Calculated properties

formula; space group; case; functional; remark; DOS within ~0.4 eV of E_F [states/eV per atom]
B20 PtAl; P213; Co substituting for Pt, 1 in 32; r²SCAN+SOC; doubtful; 0.231